{"compound": "Zr2CN", "space_group": "R-3m, No. 166", "method": "DFT (r2SCAN)", "room-temperature resistivity [μΩ·cm]": 13}
{"compound": "zirconium silicon telluride", "space_group": "P4/nmm, No. 129", "method": "DFT (r2SCAN)", "room-temperature resistivity [μΩ·cm]": 19}
{"compound": "Zr6RhBi2", "space_group": "P-62m, No. 189", "method": "DFT (r2SCAN)", "room-temperature resistivity [μΩ·cm]": 54}
{"compound": "YNbB4", "space_group": "P6/mmm", "method": "DFT (r2SCAN)", "room-temperature resistivity [μΩ·cm]": 8}
{"compound": "ScH", "space_group": "P-3m1", "method": "DFT (r2SCAN)", "room-temperature resistivity [μΩ·cm]": 29}
{"compound": "Sc2NS", "space_group": "P63/mmc, No. 194", "method": "DFT (r2SCAN)", "room-temperature resistivity [μΩ·cm]": 27}
{"compound": "ScTiB4", "space_group": "P6/mmm, No. 191", "method": "DFT-PBEsol", "room-temperature resistivity [μΩ·cm]": 7}
{"compound": "BaPd2Bi2", "space_group": "P21/m, No. 11", "method": "DFT (r2SCAN)", "room-temperature resistivity [μΩ·cm]": 39}
{"compound": "Heusler MgNi2In", "method": "DFT (r2SCAN)", "room-temperature resistivity [μΩ·cm]": 6}
{"compound": "NbPSe", "space_group": "Immm, No. 71", "method": "DFT (r2SCAN)", "room-temperature resistivity [μΩ·cm]": 56}
{"compound": "LiIrSi4", "space_group": "I4/mcm", "method": "DFT-PBEsol", "room-temperature resistivity [μΩ·cm]": 24}
{"compound": "LaNiAl4Ge2", "space_group": "R-3m, No. 166", "method": "DFT (r2SCAN)", "room-temperature resistivity [μΩ·cm]": 21}